DFT results

bare Si(100) in the p(2×2) buckled-dimer reconstruction, C atom (in C9H24HfN3; bonded to 3 H and N; one of 3 alike) of the adsorbed product of the step Hf(NEtMe)4 → Hf(NEtMe)3* + NEtMe*, at a coverage of 0.85/nm²; r2SCAN+rVV10 (remark: the product may have lower forms); d_C-H 1.10 Å; d_C-N 1.46 Å; height above the topmost non-hydrogen atom of the adsorbate-free surface 2.2 Å
SiO2 (amorphous, Si-CH3 coverage 4.1 nm⁻²), C atom (in a molecule with no bond to the surface; bonded to H and 2 C; one of 5 alike) of intact adsorbed aniline, at a coverage of 0.69/nm²; r2SCAN+rVV10 (remark: one small patch, and a learned potential made the glass); d_C-H 1.09 Å; shortest C–C bond length 1.39 Å; longest C–C bond length 1.40 Å; height above the topmost non-hydrogen atom of the adsorbate-free surface -0.5 Å
monoclinic HfO2, C_O-H_i, C1-symmetric defect at the 3-fold O site, q = +3; r2SCAN; C–H bond length at the defect 1.080 Å; net integrated spin magnetization 0 Bohr magnetons
Ir(111)-(2×2)-O (θ = 1/4, fcc sites), C atom (bonded to H and 2 C, and to Ir of the surface; C-C 1.42 to 1.47 Å, C-surface Ir 2.30 Å; one of 2 alike) of intact adsorbed benzene, at a coverage of 0.98/nm²; r2SCAN+rVV10 (remark: a bond of the surface opens); d_C-H 1.09 Å; height above the topmost non-hydrogen atom of the adsorbate-free surface 0.9 Å
hydroxylated α-Al2O3(0001) slab carrying 15.3 bridging OH groups per square nanometer of surface, C atom (in a molecule with no bond to the surface; bonded to 3 H and C) of intact adsorbed EtOH, at a coverage of 0.73/nm²; r2SCAN+rVV10; d_C-H 1.09 Å; C–C bond length 1.52 Å; height above the topmost non-hydrogen atom of the adsorbate-free surface 3.3 Å
adsorbate-free W(110), C atom (in C2H5; bonded to 2 H and C, and to 3 W of the surface) of reacted GaEt3 (split into C4H10Ga (on W) and C2H5 (on W)), at a coverage of 0.88/nm²; r2SCAN+rVV10 (remark: other products may be lower); d_C-H 1.14 Å; C–C bond length 1.52 Å; shortest C–W_surf bond distance 2.31 Å; longest C–W bond length to the surface 2.39 Å; height above the topmost non-hydrogen atom of the adsorbate-free surface 1.7 Å
Ru(0001), with a quarter layer of O in hcp hollows (2×2), C atom (bonded to 3 H and C; C-C 1.52 Å) of intact adsorbed SiMe3(NEt2), coverage 0.99 per nm²; r2SCAN+rVV10; d_C-H 1.09 Å; height above the topmost non-hydrogen atom of the adsorbate-free surface 3.6 Å
adsorbate-free Cu(111), C atom (in C5H5Mg; bonded to H, 2 C and Mg; one of 5 alike) of reacted MgCp2 (split into C5H5Mg (on Cu) and C5H5 (on Cu)), at a coverage of 1.14/nm²; r2SCAN+rVV10 (remark: other products may be lower); d_C-H 1.08 Å; C–C bond length 1.42 Å; d_C-Mg 2.34 Å; height above the topmost non-hydrogen atom of the adsorbate-free surface 4.2 Å
bare GaAs (110) substrate, C atom (bonded to 3 H and C) of intact adsorbed EtOH, at a coverage of 0.74/nm²; r2SCAN+rVV10; d_C-H 1.09 Å; C–C bond length 1.51 Å; height above the topmost non-hydrogen atom of the adsorbate-free surface 3.3 Å
bare TiN (100) substrate, C atom (bonded to H and 2 C; one of 4 alike) of intact adsorbed benzotriazole, at a coverage of 0.86/nm²; r2SCAN+rVV10; d_C-H 1.08 Å; C–C bond length 1.39 Å; height above the topmost non-hydrogen atom of the adsorbate-free surface 3.9 Å
bare RuAl(110), C atom (bonded to H and 2 C; one of 2 alike) of intact adsorbed NiCp2, coverage 1.00 per nm²; r2SCAN+rVV10 (remark: partly dissociated, with a bond stretched by over 18%); d_C-H 1.09 Å; shortest C–C bond length 1.38 Å; longest C–C bond length 1.48 Å; height above the topmost non-hydrogen atom of the adsorbate-free surface 2.4 Å
bare AlN(10-10), C atom (in C3H9Si; bonded to 3 H and Si, and to Al of the surface) of reacted SiMe4 (split into C3H9Si (on Al and N) and CH3 (on Al)), coverage 1.08 per nm²; r2SCAN+rVV10 (remark: other products may be lower); d_C-H 1.10 Å; d_C-Si 1.94 Å; C(adsorbate)-Al(surface) bond distance 2.32 Å; height above the topmost non-hydrogen atom of the adsorbate-free surface 2.1 Å
pristine am-InGaZnO4 surface, C atom (in C2H5; bonded to 2 H and C, and to In of the surface) of reacted InEt3 (split into C4H10In (on O) and C2H5 (on In)), at a coverage of 0.86/nm²; r2SCAN+rVV10 (remark: one small patch, and a learned potential made the glass; other products may be lower); d_C-H 1.09 Å; C–C bond length 1.53 Å; C(adsorbate)-In(surface) bond distance 2.18 Å; height above the topmost non-hydrogen atom of the adsorbate-free surface 0.8 Å
β-Si3N4 in P63/m, C on N's site next to interstitial H, charge 0, Cs symmetry; r2SCAN; C–H bond length at the defect 1.107 Å; net integrated spin magnetization 0 Bohr magnetons
gaseous tert-butylhydrazine (tBuNHNH2), C atom (bonded to 3 H and C; one of 3 alike), isolated molecule; r2SCAN+rVV10; d_C-H 1.09 Å; C–C bond length 1.53 Å
adsorbate-free Rh(111), C atom (in C4H4S; bonded to H and C, and to 2 Rh of the surface) of reacted thiophene (rearranged), at a coverage of 1.01/nm²; r2SCAN+rVV10 (remark: other products may be lower); d_C-H 1.09 Å; C–C bond length 1.46 Å; shortest C–Rh_surf bond distance 2.00 Å; longest C–Rh bond length to the surface 2.06 Å; height above the topmost non-hydrogen atom of the adsorbate-free surface 1.7 Å